Simulation summary

According to r2SCAN+rVV10, Pt3Ge (space group Imma) (remark: doubtful: it includes the strain energy of another functional's geometry) has an enthalpy of formation of -0.32 eV per atom. According to AM05, MnPtPdCu (space group F-43m, no. 216) (remark: not the ground state; doubtful: it includes the strain energy of another functional's geometry) has an enthalpy of formation of -0.20 eV per atom. According to r²SCAN, ZrSi3C2Ge2 (space group P-4m2, no. 115) has an enthalpy of formation of 0.01 eV per atom. According to DFT-LDA, CaOF (space group C2/m) (remark: doubtful: it includes the strain energy of another functional's geometry) has an enthalpy of formation of -3.23 eV per atom. At the DFT-LDA level, H5NCl2 (space group Imm2, no. 44) (remark: doubtful: it includes the strain energy of another functional's geometry) shows an enthalpy of formation of -0.80 eV per atom. At the GGA-PBEsol level, GePb8C3 (space group P3m1, no. 156) shows an enthalpy of formation of 0.82 eV per atom. According to PET-OMAD-S (machine-learned potential), Ba2PtCu (space group P21/m, no. 11) has an enthalpy of formation of -0.36 eV per atom. At the WC level, Ca2HfFeO6 (space group Fm-3m, no. 225) (remark: doubtful: it includes the strain energy of another functional's geometry) shows an enthalpy of formation of -2.63 eV per atom. At the TM level, SrCaFeGeO6 (space group P42/mmc, no. 131) (remark: doubtful: it includes the strain energy of another functional's geometry) shows an enthalpy of formation of -2.22 eV per atom. According to GGA-PBEsol, BaLaS2H (space group P4/nmm) has an enthalpy of formation of -1.64 eV per atom. At the r²SCAN level, Fe2PdNi5 (space group Pbam, no. 55) (remark: doubtful: it includes the strain energy of another functional's geometry) shows an enthalpy of formation of -0.10 eV per atom. At the HSE level, SrMg5P4 (space group P-3m1, no. 164) (remark: doubtful: it includes the strain energy of another functional's geometry) shows an enthalpy of formation of -0.90 eV per atom.